Compound; System; Functional; Formed Si-Si bond length in the final state (FS) [Å]
Si(100)-(2×1), with one H on each dimer atom; reaction Si-H* + SiHCl3 → Si-SiHCl2* + HCl (ligand exchange on a hydrogen-ended surface), 1.18 nm² cell; r2SCAN+rVV10; 2.34